Computed values

## Ru3Sn [Pmmn]
r²SCAN results
volume: 15.1 Å³/atom

## Ge2 Sc5 [C2/c]
r²SCAN results
volume: 21.8 Å³/atom

## Be1 Hf1 Ni1 S4 [P3m1]
r2SCAN+rVV10 results
volume: 17.6 Å³/atom

## Ni3Mo5Cl24 [P-31m]
r2SCAN+U+rVV10 results
volume: 24.4 Å³/atom

## In1 S4 Ta1 [P2/c]
r2SCAN+rVV10 results
volume: 22.1 Å³/atom

## Ga1 Hf1 O5 Sc1 [P-1]
r²SCAN results
volume: 12.6 Å³/atom

## RhSiSe3Cl [P21/m]
r2SCAN+rVV10 results
volume: 30.4 Å³/atom

## Cu1 P3 [P-4m2], NSP calculation
r2SCAN+rVV10 results
volume: 17.1 Å³/atom